First-principles data

β-phase Si$_{3}$N$_{4}$ (0001) surface with areal densities of 6.0 NH$_{2}$/nm² and 6.0 NH/nm², band of the Mo-N stretch of N bonded to Mo and Si (mixed with the twist of NH2 bonded to two Si; one mode per cell) at the reacting site before the step N-MoCl4* + NH3 → N-MoCl3(NH2)* + HCl (earlier: MoCl5 binds at N-H and loses Cl as HCl; one surface proton had also moved), 1.5 nm² surface cell by r2SCAN+rVV10 -> mean length of the stretching bonds 1.722 Å, Cartesian force constant between the bond's two atoms (along the bond) 40.8 eV/Å², share of the named motion in the band 40 %
hydroxylated α-Al$_{2}$O$_{3}$(0001) with a bridging OH density of 15.3 nm⁻², band of the O-H stretch of weakly hydrogen-bonded OH bonded to two Al and Mo (one mode per cell) at the reacting site after the step O-H* + O-MoF5* → (O)2MoF4* + HF (earlier: MoF6 binds at O-H and loses F as HF), 1.4 nm² surface cell by rev-vdW-DF2 (remark: the product may have lower forms) -> mean length of the stretching bonds 0.974 Å
Si(100)-(2×1), with one NH2 and one H on each dimer, and every NH2 on the same side of the row, band of the antisymmetric N-H stretch of NH2 bonded to Hf and Si (one mode per cell) at the reacting site after the step N-H* + HfCl4 → N-HfCl3* + HCl, 1.2 nm² cell by rev-vdW-DF2 (remark: the product may have lower forms) -> mean length of the stretching bonds 1.030 Å
bare Ru(0001), band of the O-C stretch of CH3 bonded to O (mixed with the skeletal bend at Ru bonded to O and 9 Ru; one mode per cell) at the reacting site before the step OMe* + H* → MeOH (earlier: MeOH dissociates at a bond to H), 1.0 nm² cell by r2SCAN+rVV10 -> mean length of the stretching bonds 1.430 Å, Cartesian force constant between the bond's two atoms (along the bond) 17.3 eV/Å², share of the named motion in the band 65 %
alpha-cristobalite SiO$_{2}$ (101) surface carrying 4.9 × 10¹⁴ NH$_{2}$/cm², band of the N-C stretch of CH3 bonded to N (mixed with the N-C stretch of CH2 bonded to C and N; skeletal bend at Hf bonded to five N; the higher in wavenumber of 2 such; one mode per cell) at the reacting site after the step N-H* + Hf(NEtMe)4 → N-Hf(NEtMe)3* + HNEtMe, 1.6 nm² surface cell by PBEsol (remark: one of several forms of this termination; the product may have lower forms) -> mean length of the stretching bonds 1.453 Å
hydroxylated monoclinic HfO$_{2}$($\bar{1}$11) slab carrying 2.3 bridging and 2.3 terminal OH groups per square nanometer, band of the O-H stretch of hydrogen-bonded OH bonded to two Hf (one mode per cell) at the reacting site before the step O-H* + SiMe2(NMe2)2 → O-SiMe2(NMe2)* + HNMe2, 1.3 nm² surface cell by r2SCAN+rVV10 -> mean length of the stretching bonds 0.997 Å, Cartesian force constant between the bond's two atoms (along the bond) 34.0 eV/Å², hydrogen-bond length from H to O 1.73 Å
otherwise H-covered Ge(110), band of the antisymmetric Si-H stretch of SiH3 bonded to Ge (2 modes per cell) at the reacting site after the step SiH4(g) → SiH3* + H* (at two bonded surface atoms (bare Ge and bare Ge)), 1.4 nm² cell by rev-vdW-DF2 (remark: the product may have lower forms) -> mean length of the stretching bonds 1.494 Å
amorphous InGaZnO4 with 6.9 OH per nm², band of the O-H stretch of OH bonded to two Zn (the lower in wavenumber of 2 such; one mode per cell), 1.2 nm² cell by r2SCAN+rVV10 (remark: one small patch, and a learned potential made the glass) -> mean length of the stretching bonds 0.965 Å, Cartesian force constant between the bond's two atoms (along the bond) 48.8 eV/Å²
GaN(10-10), with one OH on each top Ga and one H on each top N, band of the O-H stretch of weakly hydrogen-bonded OH bonded to Ga (6 modes per cell), 1.0 nm² cell by PBEsol -> mean length of the stretching bonds 0.979 Å
hydroxylated β-Ga$_{2}$O$_{3}$(010) (5.8 terminal OH/nm², 5.8 bridging OH/nm²), band of the O-H stretch of weakly hydrogen-bonded OH bonded to Ga (2 modes per cell), 1.4 nm² surface cell by PBEsol -> mean length of the stretching bonds 0.975 Å
AlN(10-10), with one NH2 on each top Al and one H on each top N, band of the Al-N stretch of NH2 bonded to Al (mixed with the motion of the slab's own bonds; 2 modes per cell) at the reacting site before the step N-H* + Hf(NEtMe)4 → N-Hf(NEtMe)3* + HNEtMe, 0.9 nm² cell by rev-vdW-DF2 -> mean length of the stretching bonds 1.844 Å